Formula & Symmetry & Case & Method & Result & observed \\
\hline
TaCu₇P₄ & #215 & - & DFT-r2SCAN & ΔE_f -0.22 eV per atom & - \\
KSc₉Zr₄O₂ & #187 & - & DFT-r2SCAN & mean atomic volume 22.0 Å^3/atom & - \\
alpha-tungsten monoboride & #141 & - & DFT-PBEsol & shear modulus 217 GPa; elastic modulus 542 GPa & WB (β, orthorhombic Bf CrB-type, Cmcm): Young's modulus = 608 GPa \\
Ca4Zn4As2Te3Se2 & P-3m1 & - & r2SCAN+rVV10 & B_0 43 GPa & - \\
Mn₃GaC₂ & #194 & - & DFT-r2SCAN & largest local moment 2.47 Bohr magnetons; saturation magnetization 0.00 T; Fermi-level spin polarization magnitude 0.00 %; lowest energy among non-FM spin configurations, referenced to FM -32 meV per magnetic atom & - \\
(0 1 0) HfTa₂Co₂CuInSn₂ surface & #44 & spin polarization neglected & DFT-r2SCAN & surface formation energy 2.19 J m-2 & - \\
TlO(OH) & #31 & - & r2SCAN+rVV10 & shear modulus 37 GPa; elastic modulus 99 GPa & - \\
Mg₃BeTe₄ & #31 & Cu atom occupying a Mg lattice site & the study of a defect (r2SCAN, against HSE06's band edges, with one trapped carrier's self-interaction removed) & ΔE_f of the defect at midgap under optimal growth conditions for its formation 0.02 eV & - \\
Ba2YCu3O6 & P4/mmm & - & DFT-r2SCAN & mean atomic volume 14.7 Å^3/atom & - \\
AlSi₂₃C₂₃N & #156 & - & DFT-HSE06 & computed electronic band gap 2.15 eV & - \\
Mg₈Zn₈Sn₈Ge₈AsN₃₁ & #1 & - & DFT-r2SCAN & mean atomic volume 12.9 Å^3/atom & - \\
(1 1 2̄) α-Fe₆Ga₅ surface & - & - & DFT-r2SCAN & surface formation energy 1.68 J m-2 & - \\
(0001) Nb₄S₉ surface & #160 & - & r2SCAN+D4 & surface formation energy 0.08 J m-2 & - \\
HfTi3N4 & Pm-3m & - & DFT-r2SCAN & shear modulus 190 GPa; elastic modulus 468 GPa & - \\
PdTe2 & P-3m1 & - & r2SCAN+D4 & shear modulus 25 GPa; elastic modulus 66 GPa & - \\
KNaSbOF₅ & #90 & - & DFT-r2SCAN & magnetization M 0.00 μ_B/atom & - \\
(1 0 0) In₃RhS₆ surface & #43 & slab: large & the study of adsorption in HSE06+D4 (starting from r2SCAN's structures) & HSE06+D4 adsorption energy of hydrogen 0.06 eV & - \\
Ac₃Cu₄Ge₄ & #71 & - & DFT-r2SCAN & mean atomic volume 21.6 Å^3/atom & - \\
TiV₂O₄ & #227 & - & DFT-r2SCAN & magnetization M 0.00 μ_B/atom & - \\
Mn₂Cr(BO₃)₃ & #15 & - & DFT-HSE06 & computed electronic band gap 2.16 eV & - \\
Ti₄In₂C₃ & #194 & - & r2SCAN+rVV10 & magnetization M 0.00 μ_B/atom & - \\
calcium zirconate (CaZrO₃) & #161 & (011̄2) surface & DFT-r2SCAN & surface formation energy 1.42 J m-2 & - \\
Hf₂PN₂ & #194 & - & DFT-r2SCAN & B_0 166 GPa & - \\
Zn5Ge4Ta2O18 & R-3 & ion: Ni2+, site: Zn & NEVPT2 & Ni²⁺ ³A_2 → ³T_2 transition energy 0.80 eV; Ni²⁺ ³T_1(F) absorption band energy 1.38 eV; Ni²⁺ ³A_2 → ³T_1(P) transition energy 3.07 eV & - \\